We ran r²SCAN-L on GaSc$_{4}$C$_{2}$Sb in #187 (in the Sc$_{4}$SnC$_{2}$Sb lattice) and found that its average DOS within approximately ±0.2 eV of the Fermi level is 0.297 states/eV per atom.